Simulation summary

Calculations on Fe substituting for In in CsCl-type RhIn [Pm-3m] (1 in 16) with PET-OMat-S (machine-learned potential) yield a substitution energy of 0.91 eV.
Calculations on Al at the Si position (AlSi) (5-fold site) in SrNiSi₃ [I4mm, No. 107] (1 of 27 replaced) with DFT (r2SCAN) yield a density of states within about 0.4 eV of the Fermi level of 0.312 states/eV per atom.
With hybrid DFT (HSE06), we obtain for a (111) film of WMo (about 7 Å thick, with Ru for the outermost W) a density of states within about 0.2 eV of the Fermi level of 0.818 states/eV per atom.
Calculations on Ga at the Be position (GaBe) in SrBeF₄ [P2₁/c, No. 14] (1 of 8 replaced) with DFT (PBEsol) yield a net spin moment of the cell of 1 μB.